Crystal; Space group; Case; Functional; Thermopower S with 1e+18 carriers/cm³ at 600 K [uV/K]; Thermopower S with 1e+19 carriers/cm³ at 600 K [uV/K]; Thermopower S with 1e+20 carriers/cm³ at 600 K [uV/K]; Thermopower S with 1e+21 carriers/cm³ at 600 K [uV/K]
monoclinic SnGe2F6; #15; conduction-band electrons; HSE06 + spin-orbit coupling; -652; -454; -261; -99
orthorhombic K4P3; #63; conduction-band electrons; HSE06 + spin-orbit coupling; 0; 0; 0; 5
monoclinic CuC4ONH7Cl; #12; conduction-band electrons; HSE06 + spin-orbit coupling; -735; -536; -338; -143
orthorhombic ZnTa2O6; #44; conduction-band electrons; HSE06 + spin-orbit coupling; -695; -498; -303; -118